1. MoRu5Si4 [P4/mmm]: r2SCAN+SOC calculated band gap E_g 0.00 eV
2. Ba3As2S8 [P-3m1], +1.5% biaxial strain in the (0001) plane, other dimensions held: DD-r2SCANH calculated band gap E_g 2.85 eV